| Crystal | Case | Functional | Si-As distance at the transition state (a bond that the reaction forms, shorter of two) [Å] | Si-As distance at the transition state (a bond that the reaction forms, longer of two) [Å] | Si-Si distance at the transition state (a bond that the reaction breaks) [Å] | Imaginary wavenumber of the transition state (lower limit) [cm-1] |
|---|---|---|---|---|---|---|
| β phase of the c(4×4) reconstruction of clean AlAs(001) | reaction Si2H6(g) → SiH3* + SiH3* (dissociative adsorption) at the two atoms of one dimer (bare As and bare As), the dimer is the middle one of its block, 1.28 nm² cell | r2SCAN+rVV10 | 2.46 | 2.88 | 2.82 | 242 |